| compound | space group | system | functional | remark | result |
|---|---|---|---|---|---|
| In4AlN5 | R3m, no. 160 | - | DFT (PBEsol) | - | lowest ω_opt(Γ) (< 0 if imaginary) 53.88 1/cm |
| Sc6IrRuPt4 | C2/m, no. 12 | - | HISS | - | computed energy band gap 0.00 eV |
| AuSbSe2 | R-3m, no. 166 | - | DFT (PBEsol) | - | lowest ω_opt(Γ) (< 0 if imaginary) 78.31 1/cm |
| NbMoPtAl5 | Pmm2, no. 25 | - | MACE-MPA-0 (machine-learned potential) | - | E_f -0.48 eV/atom |
| CsIrS2 | R3m, no. 160 | - | DFT (r2SCAN) | - | length of lattice vector a 3.755 angstrom; unit-cell parameter c 22.25 angstrom; mass per unit volume 7.139 g/cm³; ⟨dNN⟩ 2.656 angstrom |
| Cd3Zn2Sn | P4/mmm | - | hybrid DFT (HSE06) | - | E_f 0.09 eV/atom |
| KBaSF | P4/nmm, no. 129 | - | HLE16 | - | average electron effective mass 1.13 m₀ |
| Ga2TeS | P63mc | at 2 GPa | HSE06+D3 | - | relative volume variation -7.372 % |
| GaSbTe3 | P2_1/m, no. 11 | - | DFT (r2SCAN) | doubtful: the gap is so narrow that the bands may be crossed or inverted | computed direct gap Eg,dir 0.381 eV |
| NiCo2Ga3 | P4/mmm, no. 123 | - | DFT (r2SCAN) | without LO-TO splitting | highest phonon wavenumber at q = 0 (without LO–TO splitting) 253 1/cm |
| GaAl2N3 | I4/mmm, no. 139 | +1.6% biaxial strain in the (001) plane | DFT (r2SCAN) | - | ε⊥ (normal to the (001) plane) -1.313 % |
| Na3Ba3AsSb2 | P-62m | - | MS1 | - | average electron effective mass 0.27 m₀ |
| PdCoO2 delafossite | - | at 10 GPa | DFT (LDA) | - | atomic volume 9.4 A^3/atom |
| CdGa2Te2Se2 | C2, no. 5 | - | DFT (PBEsol) | - | E_f -0.45 eV/atom |
| TiMo2Si2C5 | P3m1 | - | r²SCAN+SOC | - | density of states N(E) averaged over approximately EF ± 0.2 eV 0.343 states/eV per atom |
| MnCrAl | P4/nmm | - | hybrid DFT (HSE06) | - | atomic volume 11.7 A^3/atom |
| Be4SeTe3 | P-4m2, no. 115 | - | hybrid DFT (HSE06) | - | computed direct gap Eg,dir 2.605 eV; hole conductivity effective mass (directional harmonic mean) 0.303 m₀ |
| ScV2N2 | Immm, no. 71 | - | DFT (PBEsol) | - | longitudinal sound speed in the polycrystalline material 8.547 km s⁻¹; transverse elastic wave velocity in the polycrystal 5.012 km s⁻¹; elastic Debye temperature θD 740.1 K |
| MgZn4Se5 | I-4m2, no. 119 | - | hybrid DFT (HSE06) | - | computed energy band gap 2.53 eV |
| SnBr3 | C2/m, no. 12 | - | HSE06+D3 | - | computed energy band gap 3.24 eV |
| CaZnOS (calcium zinc oxysulfide) | P6_3mc, no. 186 | - | r²SCAN+D3(BJ) | without LO-TO splitting | highest phonon wavenumber at q = 0 (without LO–TO splitting) 629 1/cm |
| BeIn2SiN4 | I-42m, no. 121 | - | DFT (r2SCAN) | - | hole conductivity effective mass (directional harmonic mean) 0.441 m₀ |
| Sc2GaN3 | Pmmn, no. 59 | on the lattice of Sc2AlN3 | hybrid DFT (HSE06) | - | computed direct gap Eg,dir 1.814 eV |
| LuCuOTe | P4/nmm, no. 129 | - | vdW-DF2 | - | lowest ω_opt(Γ) (< 0 if imaginary) 35.72 1/cm |